With DD-PBE0 on HSE06 geometries, we obtain for Ge on N's site in wurtzite GaN [P63mc] (charge 0, spin 1/2, about C1 symmetry, nucleus: Ga with 3 N at 1.95 Å and 1 Ge at 2.24 Å, 2.24 Å from the atom with the most spin) (remark: the isotropic part lacks core polarization) an isotropic ⁶⁹Ga hyperfine coupling a of -64.3 MHz and an axial ⁶⁹Ga hyperfine coupling b (A∥ = a + 2b) of -1.81 MHz.
With PBEsol on HSE06 geometries, we obtain for As(Ga) in cubic gallium arsenide (charge +1, spin 1/2, about Td symmetry, nucleus: Ga with 4 As at 2.45 to 2.46 Å, 6.13 Å from the atom with the most spin, mean of 12 alike) (remark: the isotropic part lacks core polarization) an isotropic ⁶⁹Ga hyperfine coupling a of 25.4 MHz and an axial ⁶⁹Ga hyperfine coupling b (A∥ = a + 2b) of 0.99 MHz.
Calculations on F on O's site next to N on O's site in beta-Ga2O3 [C2/m] (charge +1, spin 1/2, on the O site with 3 Ga at a mean 1.91 Å and the O site with 3 Ga at a mean 1.87 Å, about C1 symmetry, nucleus: Ga with 1 N at 1.93 Å and 4 O at 1.94 to 2.08 Å, 1.93 Å from the atom with the most spin) with r²SCAN on HSE06 geometries (remark: the isotropic part lacks core polarization; in a test radical the isotropic part was over 25% off the all-electron value) yield an isotropic ⁶⁹Ga hyperfine coupling a of -140 MHz and an axial ⁶⁹Ga hyperfine coupling b (A∥ = a + 2b) of 2.39 MHz.
Calculations on W on In's site next to a vacancy of Ga in InGaZnO4 [P2/m] (Ga and Zn ordered in rows, charge +2, spin 1, on the In site with 6 O at a mean 2.19 Å, about C1 symmetry, nucleus: Ga with 5 O at 1.82 to 2.16 Å, 2.16 Å from the atom with the most spin) with DD-PBE0 on HSE06 geometries (remark: the isotropic part lacks core polarization) yield an isotropic ⁶⁹Ga hyperfine coupling a of -25.6 MHz and an axial ⁶⁹Ga hyperfine coupling b (A∥ = a + 2b) of -0.33 MHz.
Calculations on a vacancy of Ga in zinc-blende GaP [F-43m] (charge -2, spin 1/2, about C3v symmetry, nucleus: Ga with 4 P at 2.32 to 2.39 Å, 4.48 Å from the atom with the most spin, mean of 6 alike) with DD-PBE0 on HSE06 geometries (remark: the isotropic part lacks core polarization) yield an isotropic ⁶⁹Ga hyperfine coupling a of -7.89 MHz and an axial ⁶⁹Ga hyperfine coupling b (A∥ = a + 2b) of -0.21 MHz.